Simulation summary

Task: estimate the r²SCAN ΔSCF on r²SCAN+rVV10 geometries result for a surface Hf atom (bonded to 6 O; 0.9 Å below the adsorbate-free surface's top heavy atom) beside reacted acetylacetone (enol) (split into C5H7O2 (on Hf) and H (on O)) on clean (001)-oriented monoclinic HfO2 surface (adsorption density 0.95 nm⁻²) (remark: its lab check passed, but had no case like this; the surface is metastable, as it has a lower form; other products may be lower; less sure for a transition metal in a compound).
Answer: core-level Hf 4f7/2 binding-energy shift (relative to the substrate's own line) -0.09 eV, initial-state part of the Hf 4f7/2 shift (relative to the substrate's own line) -0.25 eV and final-state (screening) part of the Hf 4f7/2 shift (relative to the substrate's own line) 0.16 eV

Task: estimate the HSE06 ΔSCF on r²SCAN+rVV10 geometries result for a Hf atom (in C7H10HfN; bonded to N and 6 C, and to 2 O of the surface) of the adsorbed product of the step O-Hf(C5H5)(NMe2)2* → O-Hf(C5H5)(NMeCH2)* + HNMe2 (earlier: HfCp(NMe2)3 binds at O-H and loses NMe2 as HNMe2) on α-cristobalite SiO2(101) surface with 4.9 single silanol groups per nm² (adsorption density 0.61 nm⁻²) (remark: not checked against measurements; the product may have lower forms; less sure for a transition metal in a compound).
Answer: core-level Hf 4f7/2 binding-energy shift (relative to Hf bonded to 3 N and 5 C in gaseous HfCp(NMe2)3) 0.58 eV